DFT results

crystal  space group  system  method  VBM depth below vacuum [eV]
InNbO4(010) surface  No. 13  11.6 Å thick film  r²SCAN  7.30